Calculated properties

[r²SCAN+rVV10] Al2O3 (amorphous, F coverage 7.2 nm⁻²), etch step *AlF2 + HF(g) → *AlF2-F + H (on 1 O) (HF splitting its H-F bond), one Al at the site, starting with bonds of 1.65 and 1.72 Å to F and of 1.79 and 1.82 Å to O, simulation cell of 1.11 nm² (remark: one patch of a glass that a learned potential made; one site of one small amorphous model; the surface is metastable, as it has a lower form; charges from the smooth valence density): Bader charge Q_B (reacting Al, TS) = 2.52 e, Bader charge Q_B (reacting O, TS) = -1.59 e, Bader charge Q_B (reacting F, TS) = -0.80 e, Bader charge Q_B (reacting H, TS) = 0.70 e